Simulation summary

magnesium zirconium molybdate (space group Pna21)
functional: r2SCAN shifted to the HSE06 gap
optical absorption edge at 1 μm⁻¹ (direct transitions only): 5.03 eV
calculated excess of the optical onset over the energy gap: 0.06 eV
optical absorption edge at 10 μm⁻¹ (direct transitions only): 5.37 eV
α_direct at λ = 589 nm: 0.00 per μm
η_max of an ideal 0.5 μm thick solar cell (direct transitions only): 0.0 %

VCrB (space group Cmcm)
functional: r2SCAN meta-GGA
mean V Bader volume: 9.1 Å^3
mean Cr Bader volume: 12.7 Å^3
mean B Bader volume: 8.8 Å^3

CaGeS2 (space group Pmn21)
functional: r2SCAN meta-GGA
E_hull: 121 meV per atom
cohesive energy of the solid: 4.25 eV per atom
crystallographic density Dx: 3.32 g cm⁻³

C15H18N2O2 (space group P1)
functional: r2SCAN+rVV10
enthalpy of formation: -0.19 eV per atom